Calculated properties

At the HSE06 level, substitutional Hf on the Cd site in cubic cadmium telluride shows a free-to-bound emission linewidth at 300 K (hole capture in charge state +1) of 0.29 eV. According to HSE06, Cu on Zn's site in Zn4SeS3 (P-43m) (an ordered alloy) (remark: this method missed its lab check on levels) has a photoluminescence linewidth at 300 K for recombination of a conduction-band electron with the defect in charge state 0 of 0.28 eV. According to HSE06, substitutional Fe on the Zr site in orthorhombic perovskite PZO (#55) (remark: this method missed its lab check on levels) has a free-to-bound emission linewidth at 300 K (hole capture in charge state -2) of 0.67 eV. According to DD-RSH-CAM, substitutional Re on the Zn site in cubic zinc selenide has a photoluminescence linewidth at 300 K for recombination of a conduction-band electron with the defect in charge state +2 of 0.27 eV. According to DD-RSH-CAM, substitutional Pd on the Al site in CuAu-ordered GaAlAs₂ (#115) (chemically ordered alloy) has a photoluminescence linewidth at 300 K for recombination of a conduction-band electron with the defect in charge state 0 of 0.26 eV. At the HSE06 level, Re on Cd's site in zinc-blende CdS (F-43m) shows a photoluminescence linewidth at 300 K for recombination of a conduction-band electron with the defect in charge state +2 of 0.32 eV. According to DD-RSH-CAM, substitutional Pt on the Mg site in tetragonal MgZnSe₂ (#115) (chemically ordered alloy) has a free-to-bound emission linewidth at 300 K (hole capture in charge state -1) of 0.52 eV. At the DD-RSH-CAM level, interstitial Zn in rhombohedral BaTiO3 (R3m) (remark: a lower state may be missing; this method missed its lab check on levels) shows a free-to-bound emission linewidth at 300 K (hole capture in charge state +1) of 0.76 eV. At the HSE06 level, Pt on Cd's site in Mg3CdTe4 (P-43m) (an ordered alloy) shows a free-to-bound emission linewidth at 300 K (hole capture in charge state -1) of 0.30 eV. According to DD-RSH-CAM, substitutional K on the Zr site in HfZrO₄ (HZO) (#4) (chemically ordered alloy) (remark: a charge may not be stable) has a photoluminescence linewidth at 300 K for recombination of a conduction-band electron with the defect in charge state -2 of 0.84 eV. At the DD-RSH-CAM level, interstitial Pd in Aurivillius-phase strontium bismuth tantalate (#36) (remark: a lower state may be missing; this method missed its lab check on levels) shows a free-to-bound emission linewidth at 300 K (hole capture in charge state +1) of 0.78 eV. According to HSE06, Ir on Al's site in YAG (Y3Al5O12) (Ia-3d) (on the 16a site with 6 O neighbours at a mean 1.92 Å) has a photoluminescence linewidth at 300 K for recombination of a conduction-band electron with the defect in charge state +1 of 0.68 eV. According to DD-RSH-CAM, Ti on In's site in InAlP2 (P-4m2) (remark: this method missed its lab check on levels) has a free-to-bound emission linewidth at 300 K (hole capture in charge state -1) of 0.24 eV. At the HSE06 level, substitutional Pt on the Al site in monoclinic InAl₇N₈ (#8) (ordered-alloy cell, site 2a, N coordination number 4, mean interatomic distance to these N atoms 1.91 Å) shows a free-to-bound emission linewidth at 300 K (hole capture in charge state -1) of 0.50 eV. According to HSE06, substitutional Bi on the S site in CdI2-type hafnium disulfide (remark: a charge may not be stable; not checked against measurements) has a free-to-bound emission linewidth at 300 K (hole capture in charge state -1) of 0.36 eV. At the DD-RSH-CAM level, substitutional Mo on the Zn site in cubic MgZn₇Se₈ (#216) (ordered alloy, Wyckoff position 4b, coordinated by 4 Se at an average distance of 2.47 Å) shows a free-to-bound emission linewidth at 300 K (hole capture in charge state 0) of 0.33 eV.